Within r2SCAN meta-GGA, LaAu4Ge2 (P42/mnm, #136) is found to have an imaginary part of the dielectric constant due to interband transitions at 3 eV of 12 and an imaginary part of the dielectric constant due to interband transitions at 5 eV of 6.6.
Within r²SCAN+rVV10, Ba3Cu2Zn2As4 (P-3m1, #164) is found to have an imaginary part of the dielectric constant due to interband transitions at 0.5 eV of 0.14, an imaginary part of the dielectric constant due to interband transitions at 0.75 eV of 0.16, an imaginary part of the dielectric constant due to interband transitions at 1 eV of 0.22, an imaginary part of the dielectric constant due to interband transitions at 1.25 eV of 2.2, an imaginary part of the dielectric constant due to interband transitions at 1.5 eV of 3.7 and an imaginary part of the dielectric constant due to interband transitions at 2 eV of 13.
La4AsPS2 (P2/m, #10) was studied in r²SCAN+rVV10, where its imaginary part of the dielectric constant due to interband transitions at 0.5 eV equals 3.3, its imaginary part of the dielectric constant due to interband transitions at 0.75 eV equals 1.1, its imaginary part of the dielectric constant due to interband transitions at 1 eV equals 0.50, its imaginary part of the dielectric constant due to interband transitions at 1.25 eV equals 0.29, its imaginary part of the dielectric constant due to interband transitions at 1.5 eV equals 0.25 and its imaginary part of the dielectric constant due to interband transitions at 2 eV equals 0.87.
YPd2Ga5 (Immm) was studied in r2SCAN meta-GGA, where its imaginary part of the dielectric constant due to interband transitions at 3 eV equals 14 and its imaginary part of the dielectric constant due to interband transitions at 5 eV equals 6.2.
Within r2SCAN meta-GGA, La2NiRhZn4 (Amm2, #38) is found to have an imaginary part of the dielectric constant due to interband transitions at 0.5 eV of 53, an imaginary part of the dielectric constant due to interband transitions at 0.75 eV of 33, an imaginary part of the dielectric constant due to interband transitions at 1 eV of 29, an imaginary part of the dielectric constant due to interband transitions at 1.25 eV of 26, an imaginary part of the dielectric constant due to interband transitions at 1.5 eV of 23 and an imaginary part of the dielectric constant due to interband transitions at 2 eV of 19.
Within r2SCAN meta-GGA, CoZn (P4/nmm) is found to have an imaginary part of the dielectric constant due to interband transitions at 0.5 eV of 30, an imaginary part of the dielectric constant due to interband transitions at 0.75 eV of 30, an imaginary part of the dielectric constant due to interband transitions at 1 eV of 30, an imaginary part of the dielectric constant due to interband transitions at 1.25 eV of 22, an imaginary part of the dielectric constant due to interband transitions at 1.5 eV of 21 and an imaginary part of the dielectric constant due to interband transitions at 2 eV of 18.
Ca2LaS3 (Immm, #71) was studied in r2SCAN meta-GGA, where its imaginary part of the dielectric constant due to interband transitions at 0.5 eV equals 0.73, its imaginary part of the dielectric constant due to interband transitions at 0.75 eV equals 1.8, its imaginary part of the dielectric constant due to interband transitions at 1 eV equals 1.3, its imaginary part of the dielectric constant due to interband transitions at 1.25 eV equals 0.74, its imaginary part of the dielectric constant due to interband transitions at 1.5 eV equals 0.45 and its imaginary part of the dielectric constant due to interband transitions at 2 eV equals 1.5.
VRh5Zn2 (I4/mmm, #139) was studied in r2SCAN meta-GGA, where its imaginary part of the dielectric constant due to interband transitions at 3 eV equals 18 and its imaginary part of the dielectric constant due to interband transitions at 5 eV equals 5.6.
Sc2Pt4InAl (P-3m1) was studied in r2SCAN meta-GGA, where its imaginary part of the dielectric constant due to interband transitions at 0.5 eV equals 70, its imaginary part of the dielectric constant due to interband transitions at 0.75 eV equals 49, its imaginary part of the dielectric constant due to interband transitions at 1 eV equals 29, its imaginary part of the dielectric constant due to interband transitions at 1.25 eV equals 16, its imaginary part of the dielectric constant due to interband transitions at 1.5 eV equals 13 and its imaginary part of the dielectric constant due to interband transitions at 2 eV equals 13.
Within r²SCAN+rVV10, BiSc3Te2 (I4/mmm, #139) is found to have an imaginary part of the dielectric constant due to interband transitions at 3 eV of 9.3 and an imaginary part of the dielectric constant due to interband transitions at 5 eV of 7.5.
Sr3In3Al2 (Cmcm, #63) was studied in r2SCAN meta-GGA, where its imaginary part of the dielectric constant due to interband transitions at 0.5 eV equals 27, its imaginary part of the dielectric constant due to interband transitions at 0.75 eV equals 24, its imaginary part of the dielectric constant due to interband transitions at 1 eV equals 22, its imaginary part of the dielectric constant due to interband transitions at 1.25 eV equals 24, its imaginary part of the dielectric constant due to interband transitions at 1.5 eV equals 25 and its imaginary part of the dielectric constant due to interband transitions at 2 eV equals 23.
Within r2SCAN meta-GGA, NbMo3B4 (Amm2) is found to have an imaginary part of the dielectric constant due to interband transitions at 3 eV of 14 and an imaginary part of the dielectric constant due to interband transitions at 5 eV of 16.
Within r2SCAN meta-GGA, Ru2ZnAl3 (P4/mmm, #123) is found to have an imaginary part of the dielectric constant due to interband transitions at 3 eV of 13 and an imaginary part of the dielectric constant due to interband transitions at 5 eV of 9.1.
Within r2SCAN meta-GGA, V2IrSi (Immm, #71) is found to have an imaginary part of the dielectric constant due to interband transitions at 3 eV of 21 and an imaginary part of the dielectric constant due to interband transitions at 5 eV of 14.
SrCu2GaAl (Imm2, #44) was studied in r2SCAN meta-GGA, where its imaginary part of the dielectric constant due to interband transitions at 0.5 eV equals 23, its imaginary part of the dielectric constant due to interband transitions at 0.75 eV equals 39, its imaginary part of the dielectric constant due to interband transitions at 1 eV equals 29, its imaginary part of the dielectric constant due to interband transitions at 1.25 eV equals 25, its imaginary part of the dielectric constant due to interband transitions at 1.5 eV equals 29 and its imaginary part of the dielectric constant due to interband transitions at 2 eV equals 22.
Within r2SCAN meta-GGA, YScP2 (P4/mmm, #123) is found to have an imaginary part of the dielectric constant due to interband transitions at 0.5 eV of 1.6, an imaginary part of the dielectric constant due to interband transitions at 0.75 eV of 1.0, an imaginary part of the dielectric constant due to interband transitions at 1 eV of 6.9, an imaginary part of the dielectric constant due to interband transitions at 1.25 eV of 14, an imaginary part of the dielectric constant due to interband transitions at 1.5 eV of 14 and an imaginary part of the dielectric constant due to interband transitions at 2 eV of 12.
Y4RhIn3 (P4/mmm, #123) was studied in r2SCAN meta-GGA, where its imaginary part of the dielectric constant due to interband transitions at 0.5 eV equals 54, its imaginary part of the dielectric constant due to interband transitions at 0.75 eV equals 39, its imaginary part of the dielectric constant due to interband transitions at 1 eV equals 29, its imaginary part of the dielectric constant due to interband transitions at 1.25 eV equals 27, its imaginary part of the dielectric constant due to interband transitions at 1.5 eV equals 19 and its imaginary part of the dielectric constant due to interband transitions at 2 eV equals 16.
Within r2SCAN meta-GGA, Au2Zn3Ga (Pmc21, #26) is found to have an imaginary part of the dielectric constant due to interband transitions at 0.5 eV of 195, an imaginary part of the dielectric constant due to interband transitions at 0.75 eV of 114, an imaginary part of the dielectric constant due to interband transitions at 1 eV of 64, an imaginary part of the dielectric constant due to interband transitions at 1.25 eV of 41, an imaginary part of the dielectric constant due to interband transitions at 1.5 eV of 31 and an imaginary part of the dielectric constant due to interband transitions at 2 eV of 20.
Within r2SCAN meta-GGA, Sc6PtZn5 (Cmmm, #65) is found to have an imaginary part of the dielectric constant due to interband transitions at 0.5 eV of 49, an imaginary part of the dielectric constant due to interband transitions at 0.75 eV of 22, an imaginary part of the dielectric constant due to interband transitions at 1 eV of 21, an imaginary part of the dielectric constant due to interband transitions at 1.25 eV of 18, an imaginary part of the dielectric constant due to interband transitions at 1.5 eV of 19 and an imaginary part of the dielectric constant due to interband transitions at 2 eV of 15.
Cu5AlSi (Cmcm, #63) was studied in r2SCAN meta-GGA, where its imaginary part of the dielectric constant due to interband transitions at 3 eV equals 14 and its imaginary part of the dielectric constant due to interband transitions at 5 eV equals 5.9.
Within r2SCAN meta-GGA, Zr2FeRu (P4/mmm) is found to have an imaginary part of the dielectric constant due to interband transitions at 3 eV of 20 and an imaginary part of the dielectric constant due to interband transitions at 5 eV of 14.
Within r2SCAN meta-GGA, CaMo13P9 (P-6m2, #187) is found to have an imaginary part of the dielectric constant due to interband transitions at 3 eV of 17 and an imaginary part of the dielectric constant due to interband transitions at 5 eV of 12.
LaMnNiGe2 (I-4m2, #119) was studied in r2SCAN meta-GGA, where its imaginary part of the dielectric constant due to interband transitions at 0.5 eV equals 26, its imaginary part of the dielectric constant due to interband transitions at 0.75 eV equals 20, its imaginary part of the dielectric constant due to interband transitions at 1 eV equals 17, its imaginary part of the dielectric constant due to interband transitions at 1.25 eV equals 15, its imaginary part of the dielectric constant due to interband transitions at 1.5 eV equals 17 and its imaginary part of the dielectric constant due to interband transitions at 2 eV equals 17.
Ca2Sc2CBi2 (I4/mmm, #139) was studied in r2SCAN meta-GGA, where its imaginary part of the dielectric constant due to interband transitions at 0.5 eV equals 15, its imaginary part of the dielectric constant due to interband transitions at 0.75 eV equals 11, its imaginary part of the dielectric constant due to interband transitions at 1 eV equals 9.4, its imaginary part of the dielectric constant due to interband transitions at 1.25 eV equals 8.4, its imaginary part of the dielectric constant due to interband transitions at 1.5 eV equals 8.0 and its imaginary part of the dielectric constant due to interband transitions at 2 eV equals 8.9.